Simulation summary

Within PBEsol, an anatase cell of 8 TiO₂ units with 1 Ga and 1 P occupying Ti positions (stress-free P1 structure, lowest-energy arrangement identified, parent anatase axes, a ≤ b) (remark: the same calculation in PBEsol on the r2SCAN+rVV10 structure missed its lab check) is found to have an optical permittivity along a of 5.91, an optical permittivity along b of 5.48 and an optical permittivity along c of 4.74.
Within PBEsol, rock-salt MgO with 3 Be for Mg in 16 formula units (lowest arrangement found, stress-free, space group Cm, pseudocubic axes a ≤ b ≤ c) (remark: the same calculation in PBEsol on the r2SCAN+rVV10 structure missed its lab check) is found to have an optical permittivity along a of 3.18, an optical permittivity along b of 3.18 and an optical permittivity along c of 3.18.
an anatase cell of 8 TiO₂ units in which yttrium replaces 1 of the titanium atoms and fluorine replaces 1 of the oxygen atoms (lowest-energy ordering found, mechanically free, monoclinic Cm, ideal anatase axes chosen so that a ≤ b) was studied in r2SCAN+rVV10 (remark: not checked against measurements; functionals give different space groups; from finite fields, so perhaps 2-3% low), where its optical permittivity along a equals 5.19, its optical permittivity along b equals 5.61 and its optical permittivity along c equals 5.18.
perovskite SrTiO3 with 1 Zr for Ti in 4 formula units ((001) film clamped to the lattice of LaNiO3, space group P4, pseudocubic axes a ≤ b) was studied in PBEsol (remark: the same calculation in PBEsol on the r2SCAN+rVV10 structure missed its lab check; for one orientation of the dopants), where its optical permittivity along a equals 5.73, its optical permittivity along b equals 5.73 and its optical permittivity along c equals 5.27.
Within PBEsol on r2SCAN+rVV10 geometries, perovskite CaTiO₃ with 1 Ti replaced by Ge in a supercell of 8 formula units (unstressed P1̄ structure, pseudo-cubic axes ordered a ≤ b ≤ c) (remark: this method missed its lab check) is found to have an optical permittivity along a of 6.00, an optical permittivity along b of 6.03 and an optical permittivity along c of 6.03.
Within PBEsol, a periodic (100) heterostructure of rutile-structured TiO₂ and SiO₂ (2 and 1 cation planes in turn, stress-free, space group Pnnm, the ideal rutile cell's axes) (remark: the same calculation in PBEsol on the r2SCAN+rVV10 structure missed its lab check) is found to have an optical permittivity along a of 5.60, an optical permittivity along b of 5.54 and an optical permittivity along c of 7.34.